First-principles data

With PET-OMat-S (machine-learned potential), we obtain for Zr<sub>3</sub>Si<sub>3</sub>N<sub>8</sub> [Pm] (remark: without LO-TO splitting) a highest optical phonon frequency at Γ of 925 cm⁻¹.

Calculations on InAl<sub>2</sub>N<sub>3</sub> [P3m1] (-1.5% biaxial strain in the (0001) plane) with PBEsol (remark: without LO-TO splitting) yield a highest optical phonon frequency at Γ of 795 cm⁻¹.

With PBE, we obtain for Ga<sub>2</sub>O<sub>3</sub> [Pbcn] (remark: without LO-TO splitting) a highest optical phonon frequency at Γ of 682 cm⁻¹. When Ga2O3 (β, C2/m) is measured, the highest zone-centre phonon is 763 cm⁻¹ (298 K, Ag(10), highest Raman-active mode).

With PBE, we obtain for a sheet of BiSbSeTe<sub>2</sub> (+2% biaxial strain in its plane) (remark: without LO-TO splitting) a highest optical phonon frequency at Γ of 165 cm⁻¹.

Calculations on WMoO6 [P4mm] with MACE-MPA-0 (machine-learned potential) (remark: without LO-TO splitting) yield a highest optical phonon frequency at Γ of 964 cm⁻¹.

Calculations on a sheet of AlN with PBE (remark: without LO-TO splitting) yield a highest optical phonon frequency at Γ of 855 cm⁻¹.

With PET-OMAD-S (machine-learned potential), we obtain for InAlAsSb [R3m] (remark: without LO-TO splitting) a highest optical phonon frequency at Γ of 339 cm⁻¹.

With PBEsol, we obtain for polar orthorhombic HfO<sub>2</sub> [Pca2<sub>1</sub>] (+1% biaxial strain in the (001) plane) (remark: without LO-TO splitting) a highest optical phonon frequency at Γ of 722 cm⁻¹. Experimentally, unstrained HfO2 (monoclinic, P21/c) has a highest zone-centre phonon of 774 cm⁻¹ (highest Raman-active mode, Raman spectroscopy).

With PET-MAD-S 1.6 (machine-learned potential), we obtain for Ti<sub>2</sub>VTa<sub>2</sub>C<sub>5</sub> [R-3m] (remark: without LO-TO splitting) a highest optical phonon frequency at Γ of 690 cm⁻¹.

Calculations on ordered In<sub>0.5</sub>Ga<sub>0.5</sub>N [P3m1] (+1.2% uniaxial strain along [0001]) with PBEsol (remark: without LO-TO splitting) yield a highest optical phonon frequency at Γ of 637 cm⁻¹.

Calculations on a sheet of WTe<sub>2</sub> (+1.6% biaxial strain in its plane) with Stillinger-Weber (force field) (remark: without LO-TO splitting) yield a highest optical phonon frequency at Γ of 264 cm⁻¹.

Calculations on Ge [Ia-3] (at 3 GPa) with GFN1-xTB (tight binding) (remark: without LO-TO splitting) yield a highest optical phonon frequency at Γ of 232 cm⁻¹. When Ge (diamond, Fd-3m) at ambient pressure is measured, the highest zone-centre phonon is 300.6 cm⁻¹ (Raman).